Relaxed structures from a DFT study of C on B's site next to C on B's site in BN (F-43m)

They can include metastable forms, forms that only their symmetry keeps from distorting, and reference structures, such as a clean host or a free molecule. Many lattices were held, and may come from another functional. Learned potentials proposed many of the starting structures, and made any amorphous part.

A supercell with the defect (46 B, 2 C and 48 N atoms), relaxed in r2SCAN:
96
Lattice="7.2196 -3.6098 3.6098 7.2196 -1.8049 -5.4147 0 9.0245 -1.8049" pbc="T T T"
N 6.323 6.316 -6.304
B 7.228 -1.804 -5.4
B 7.228 1.804 -5.414
B 9.031 3.629 -5.417
B 7.226 5.408 -5.412
B 10.803 5.409 -5.417
B 5.411 7.223 -5.403
N 8.133 -0.91 -4.508
N 6.326 0.89 -4.524
N 9.919 0.881 -4.472
N 8.155 2.704 -4.538
N 11.734 2.709 -4.456
N 6.317 4.507 -4.51
N 9.927 4.513 -4.507
N 4.508 6.315 -4.506
B 9.031 -1.813 -3.611
B 7.226 0.001 -3.608
B 10.833 -0.015 -3.589
B 5.456 1.822 -3.59
B 9.014 1.801 -3.592
B 12.639 1.8 -3.579
B 7.205 3.572 -3.595
B 10.822 3.616 -3.576
B 5.433 5.434 -3.636
B 9.015 5.415 -3.603
B 3.563 7.208 -3.591
N 6.39 2.639 -2.78
N 2.63 6.39 -2.776
N 8.124 -2.709 -2.705
N 11.733 -2.718 -2.715
N 6.318 -0.9 -2.703
N 9.936 -0.916 -2.701
N 13.539 -0.907 -2.706
N 4.519 0.912 -2.697
N 8.139 0.882 -2.703
N 11.735 0.896 -2.697
N 9.92 2.71 -2.693
N 4.513 4.51 -2.733
N 8.111 4.513 -2.706
N 6.312 6.315 -2.713
B 12.638 -3.598 -1.787
B 7.222 -1.797 -1.812
B 10.83 -1.811 -1.803
B 5.41 0.004 -1.797
B 9.027 0 -1.806
B 12.635 -0.005 -1.797
B 3.613 1.807 -1.819
B 7.202 1.825 -1.842
B 10.825 1.805 -1.794
B 1.812 3.613 -1.823
B 9.008 3.618 -1.797
B 7.21 5.412 -1.824
B 1.813 7.205 -1.849
C 5.054 3.971 -1.476
C 3.975 5.049 -1.474
N 11.732 -4.504 -0.888
N 9.926 -2.704 -0.903
N 4.508 -0.91 -0.895
N 8.121 -0.902 -0.902
N 11.736 -0.905 -0.899
N 2.716 0.911 -0.902
N 6.314 0.907 -0.901
N 9.93 0.904 -0.898
N 0.922 2.712 -0.907
N 8.096 2.712 -0.922
N 4.489 2.753 -0.866
N 2.76 4.486 -0.871
N 6.267 4.54 -0.871
N 9.922 4.536 -0.916
N 0.909 6.315 -0.906
N 4.537 6.27 -0.869
B 10.825 -3.599 0.01
B 5.409 -1.808 -0.017
B 9.015 -1.809 -0.009
B 3.612 -0.006 0
B 7.22 0.008 -0.003
B 10.808 -0.022 -0.027
B 1.806 1.797 0.006
B 5.441 1.809 0.002
B 9.03 1.848 0.012
B 7.213 3.59 -0.005
B 3.574 3.57 0.111
B 5.453 5.456 0.11
N 8.108 -2.709 0.898
N 2.71 -0.908 0.896
N 6.311 -0.912 0.903
N 9.93 -0.902 0.897
N 4.516 0.91 0.898
N 8.128 0.904 0.908
N 6.32 2.707 0.908
N 8.093 4.535 0.892
B 9.017 -3.609 1.798
B 7.224 -1.798 1.806
B 5.415 -0.001 1.804
B 7.229 1.8 1.812
N 6.333 -2.687 2.744

A supercell with the defect (46 B, 2 C and 48 N atoms), relaxed in HSE06:
96
Lattice="7.2196 -3.6098 3.6098 7.2196 -1.8049 -5.4147 0 9.0245 -1.8049" pbc="T T T"
N 6.322 6.316 -6.304
B 7.227 -1.804 -5.4
B 7.228 1.804 -5.414
B 9.033 3.629 -5.419
B 7.226 5.408 -5.412
B 10.804 5.409 -5.417
B 5.411 7.223 -5.403
N 8.132 -0.909 -4.508
N 6.326 0.89 -4.525
N 9.919 0.881 -4.473
N 8.155 2.704 -4.539
N 11.734 2.709 -4.457
N 6.317 4.507 -4.51
N 9.927 4.513 -4.507
N 4.508 6.314 -4.506
B 9.031 -1.812 -3.61
B 7.226 0.001 -3.608
B 10.833 -0.015 -3.589
B 5.457 1.82 -3.592
B 9.015 1.801 -3.592
B 12.64 1.8 -3.579
B 7.207 3.572 -3.597
B 10.822 3.616 -3.576
B 5.432 5.433 -3.634
B 9.015 5.415 -3.603
B 3.563 7.21 -3.594
N 6.392 2.637 -2.782
N 2.629 6.392 -2.778
N 8.124 -2.709 -2.705
N 11.733 -2.718 -2.716
N 6.318 -0.901 -2.703
N 9.936 -0.916 -2.701
N 13.539 -0.907 -2.706
N 4.519 0.912 -2.698
N 8.139 0.882 -2.703
N 11.735 0.896 -2.697
N 9.92 2.71 -2.693
N 4.513 4.51 -2.723
N 8.112 4.512 -2.707
N 6.312 6.315 -2.713
B 12.638 -3.599 -1.788
B 7.222 -1.798 -1.811
B 10.83 -1.811 -1.803
B 5.41 0.003 -1.797
B 9.028 -0.001 -1.805
B 12.635 -0.005 -1.797
B 3.614 1.808 -1.819
B 7.204 1.822 -1.843
B 10.825 1.805 -1.794
B 1.813 3.613 -1.822
B 9.008 3.618 -1.797
B 7.209 5.412 -1.823
B 1.81 7.208 -1.849
C 5.051 3.973 -1.471
C 3.977 5.047 -1.47
N 11.732 -4.504 -0.889
N 9.926 -2.704 -0.903
N 4.507 -0.91 -0.896
N 8.121 -0.903 -0.901
N 11.736 -0.905 -0.899
N 2.716 0.912 -0.902
N 6.315 0.907 -0.902
N 9.93 0.904 -0.897
N 0.922 2.713 -0.907
N 8.095 2.712 -0.923
N 4.49 2.756 -0.867
N 2.763 4.487 -0.872
N 6.265 4.539 -0.872
N 9.922 4.537 -0.916
N 0.909 6.315 -0.906
N 4.536 6.268 -0.87
B 10.825 -3.598 0.009
B 5.408 -1.809 -0.016
B 9.015 -1.809 -0.009
B 3.612 -0.006 0
B 7.219 0.007 -0.003
B 10.808 -0.022 -0.024
B 1.807 1.797 0.006
B 5.44 1.809 0.002
B 9.028 1.848 0.01
B 7.213 3.591 -0.006
B 3.575 3.571 0.11
B 5.452 5.454 0.109
N 8.107 -2.709 0.898
N 2.709 -0.908 0.895
N 6.31 -0.912 0.903
N 9.93 -0.902 0.897
N 4.516 0.911 0.897
N 8.128 0.904 0.907
N 6.32 2.707 0.909
N 8.092 4.535 0.892
B 9.017 -3.609 1.798
B 7.224 -1.798 1.807
B 5.415 0 1.804
B 7.228 1.8 1.812
N 6.333 -2.687 2.744

A supercell with the defect (46 B, 2 C and 48 N atoms), relaxed in PBEsol:
96
Lattice="7.2196 -3.6098 3.6098 7.2196 -1.8049 -5.4147 0 9.0245 -1.8049" pbc="T T T"
N 6.322 6.317 -6.304
B 7.227 -1.803 -5.399
B 7.227 1.805 -5.413
B 9.032 3.628 -5.419
B 7.226 5.409 -5.412
B 10.806 5.409 -5.418
B 5.411 7.223 -5.403
N 8.132 -0.909 -4.507
N 6.325 0.892 -4.522
N 9.918 0.882 -4.472
N 8.153 2.705 -4.537
N 11.734 2.709 -4.459
N 6.318 4.507 -4.51
N 9.928 4.513 -4.507
N 4.508 6.315 -4.506
B 9.031 -1.812 -3.609
B 7.225 0.001 -3.607
B 10.833 -0.014 -3.589
B 5.453 1.821 -3.59
B 9.014 1.802 -3.591
B 12.64 1.8 -3.58
B 7.207 3.575 -3.595
B 10.822 3.616 -3.577
B 5.432 5.432 -3.635
B 9.016 5.415 -3.603
B 3.567 7.209 -3.592
N 6.385 2.644 -2.773
N 2.636 6.385 -2.769
N 8.124 -2.709 -2.704
N 11.733 -2.718 -2.716
N 6.318 -0.901 -2.702
N 9.936 -0.916 -2.7
N 13.539 -0.907 -2.706
N 4.519 0.912 -2.697
N 8.137 0.883 -2.702
N 11.734 0.896 -2.697
N 9.92 2.71 -2.693
N 4.514 4.51 -2.735
N 8.113 4.512 -2.706
N 6.312 6.314 -2.712
B 12.637 -3.599 -1.788
B 7.221 -1.799 -1.81
B 10.83 -1.811 -1.803
B 5.41 0.003 -1.797
B 9.027 -0.001 -1.804
B 12.635 -0.005 -1.798
B 3.614 1.808 -1.817
B 7.203 1.822 -1.838
B 10.825 1.805 -1.794
B 1.812 3.614 -1.82
B 9.009 3.617 -1.796
B 7.21 5.411 -1.821
B 1.811 7.208 -1.845
C 5.064 3.961 -1.484
C 3.966 5.058 -1.483
N 11.732 -4.504 -0.889
N 9.926 -2.705 -0.902
N 4.508 -0.91 -0.896
N 8.121 -0.903 -0.901
N 11.737 -0.906 -0.899
N 2.716 0.912 -0.901
N 6.315 0.907 -0.901
N 9.929 0.904 -0.897
N 0.921 2.713 -0.905
N 8.098 2.711 -0.92
N 4.49 2.752 -0.868
N 2.759 4.487 -0.873
N 6.269 4.538 -0.873
N 9.924 4.535 -0.914
N 0.909 6.316 -0.906
N 4.537 6.272 -0.871
B 10.826 -3.599 0.01
B 5.408 -1.809 -0.014
B 9.015 -1.809 -0.007
B 3.611 -0.005 0
B 7.219 0.006 -0.001
B 10.809 -0.021 -0.025
B 1.806 1.798 0.007
B 5.438 1.809 0.001
B 9.029 1.844 0.012
B 7.214 3.592 -0.005
B 3.576 3.573 0.108
B 5.451 5.453 0.107
N 8.108 -2.71 0.9
N 2.709 -0.907 0.896
N 6.311 -0.912 0.904
N 9.93 -0.902 0.898
N 4.516 0.911 0.898
N 8.128 0.904 0.908
N 6.32 2.708 0.909
N 8.094 4.534 0.894
B 9.018 -3.609 1.8
B 7.224 -1.798 1.808
B 5.415 0 1.804
B 7.228 1.801 1.811
N 6.334 -2.687 2.745

A supercell with the defect (46 B, 2 C and 48 N atoms), relaxed in RPBE:
96
Lattice="7.2196 -3.6098 3.6098 7.2196 -1.8049 -5.4147 0 9.0245 -1.8049" pbc="T T T"
N 6.323 6.316 -6.304
B 7.227 -1.804 -5.399
B 7.227 1.805 -5.413
B 9.031 3.628 -5.418
B 7.226 5.408 -5.412
B 10.805 5.41 -5.418
B 5.411 7.223 -5.403
N 8.132 -0.909 -4.507
N 6.325 0.892 -4.522
N 9.918 0.881 -4.472
N 8.153 2.705 -4.536
N 11.734 2.709 -4.458
N 6.318 4.507 -4.51
N 9.927 4.513 -4.507
N 4.508 6.316 -4.507
B 9.031 -1.812 -3.609
B 7.225 0.001 -3.607
B 10.833 -0.015 -3.589
B 5.453 1.821 -3.59
B 9.014 1.802 -3.591
B 12.64 1.8 -3.58
B 7.206 3.575 -3.595
B 10.822 3.616 -3.577
B 5.432 5.433 -3.637
B 9.016 5.415 -3.603
B 3.566 7.208 -3.592
N 6.384 2.645 -2.772
N 2.637 6.383 -2.768
N 8.124 -2.709 -2.705
N 11.733 -2.718 -2.715
N 6.318 -0.9 -2.702
N 9.936 -0.916 -2.7
N 13.539 -0.907 -2.706
N 4.519 0.912 -2.697
N 8.137 0.884 -2.702
N 11.734 0.896 -2.697
N 9.92 2.71 -2.693
N 4.514 4.51 -2.74
N 8.112 4.512 -2.706
N 6.312 6.315 -2.712
B 12.637 -3.599 -1.787
B 7.221 -1.798 -1.81
B 10.83 -1.811 -1.803
B 5.41 0.003 -1.797
B 9.026 0 -1.805
B 12.635 -0.005 -1.798
B 3.613 1.807 -1.817
B 7.202 1.823 -1.839
B 10.825 1.805 -1.795
B 1.811 3.613 -1.821
B 9.009 3.617 -1.796
B 7.211 5.412 -1.822
B 1.812 7.207 -1.846
C 5.062 3.962 -1.484
C 3.968 5.057 -1.482
N 11.732 -4.504 -0.889
N 9.926 -2.705 -0.902
N 4.508 -0.91 -0.896
N 8.121 -0.903 -0.901
N 11.737 -0.906 -0.9
N 2.716 0.911 -0.901
N 6.315 0.907 -0.901
N 9.928 0.904 -0.898
N 0.921 2.713 -0.905
N 4.49 2.749 -0.867
N 8.098 2.711 -0.92
N 2.756 4.486 -0.872
N 6.272 4.539 -0.872
N 9.923 4.535 -0.914
N 0.909 6.316 -0.906
N 4.537 6.275 -0.871
B 10.826 -3.599 0.01
B 5.409 -1.808 -0.015
B 9.015 -1.809 -0.007
B 3.612 -0.006 0
B 7.219 0.007 -0.002
B 10.808 -0.022 -0.027
B 1.806 1.798 0.007
B 5.438 1.808 0.002
B 9.03 1.845 0.012
B 7.215 3.591 -0.005
B 3.576 3.573 0.107
B 5.451 5.453 0.107
N 8.109 -2.709 0.9
N 2.709 -0.908 0.896
N 6.311 -0.912 0.904
N 9.93 -0.902 0.898
N 4.516 0.91 0.898
N 8.128 0.904 0.908
N 6.32 2.707 0.909
N 8.094 4.533 0.894
B 9.018 -3.609 1.8
B 7.224 -1.798 1.808
B 5.415 0 1.804
B 7.228 1.801 1.812
N 6.334 -2.687 2.744
